Simulation summary

At the r²SCAN+U level, triclinic YNiF6 in No. 2 shows a stiffness matrix element C44 of 25.6 GPa, a stiffness matrix element C55 of 42.6 GPa, a stiffness matrix element C66 of 24.8 GPa, a stiffness matrix element C14 of -16.7 GPa, a stiffness matrix element C15 of -14.7 GPa and a stiffness matrix element C16 of 1.3 GPa.
At the r2SCAN meta-GGA level, hexagonal Ti7Co3 in No. 186 shows a magnetic moment of 0.00 μB/atom.
At the HSE06 hybrid DFT level, NaTmMgCl6 in P-31c (remark: 4f levels left out) shows a theoretical bandgap energy of 6.71 eV.
At the r2SCAN meta-GGA level, Na2NpPuN4 in P2/m shows a V/N of 14.7 Å³ per atom.